Computed values

| compound | symmetry | case | method | remark | result |
|---|---|---|---|---|---|
| (1,3-cyclohexadiene)(methylcyclopentadienyl)iridium adsorbed on bare Cu(111) | - | coverage 0.67 per nm², intact | r²SCAN+rVV10 | partly dissociated, with a bond stretched by over 18% | closest bonding distance of adsorbate Ir to surface Cu 2.45 angstrom; closest bonding distance of adsorbate C to surface Cu 2.27 angstrom; largest change in Ir–C bond distance upon adsorption 2.012 angstrom; largest C-C bond length change upon adsorption -0.044 angstrom; largest change in C–H bond distance upon adsorption 0.015 angstrom |
| C | Fd-3m | Ru on C's site, charge +1, spin 1/2, about D2d symmetry, nucleus: C with 4 C at 1.54 to 1.56 Å, 2.97 Å from the atom with the most spin, mean of 4 alike | HSE | - | ¹³C hyperfine A-tensor eigenvalue closest to zero 0.22 MHz; principal ¹³C hyperfine coupling constant of intermediate magnitude -1.94 MHz; ¹³C hyperfine principal value Azz (largest in magnitude) -2.06 MHz; core polarisation term of the ¹³C isotropic HFCC 0.08 MHz |